HSE06 ΔSCF on r2SCAN+rVV10 geometries predicts that a surface Ge atom (bonded to 3 Ge, and to I of the adsorbate; 0.5 Å below the adsorbate-free surface's top heavy atom; one of 2 alike) beside reacted SiH2I2 (split into H2ISi (on Ge) and I (on Ge)) on bare (100)-oriented germanium surface with asymmetric dimers in a primitive (2×2) pattern (areal coverage of 0.78 per square nanometer) (remark: its lab check passed, but had no case like this; a 3p hole stands in for the 3d one; other products may be lower) has a Ge 3d5/2 core ionization energy (relative to the vacuum level of the surface with no adsorbate, calibrated using one experimental peak) of 34.24 eV and a germanium 3d5/2 core-electron binding energy shift (ΔCEBE) from the same level in the substrate of 0.42 eV.
PBEsol ΔSCF on r2SCAN+rVV10 geometries gives a surface Ge atom (bonded to H and 2 Ge, and to C of the adsorbate; 0.1 Å above the adsorbate-free surface's top heavy atom) beside reacted CO (inserted into a surface Ge-Si bond) on Si0.5Ge0.5(100)-(2×1), with one H on each dimer atom (coverage 0.82 per nm²) (remark: one random arrangement of the alloy; a 3p hole stands in for the 3d one; other products may be lower) a Ge 3d5/2 core ionization energy (relative to the vacuum level of the surface with no adsorbate, calibrated using one experimental peak) of 33.88 eV and a germanium 3d5/2 core-electron binding energy shift (ΔCEBE) from the same level in the substrate of 0.19 eV.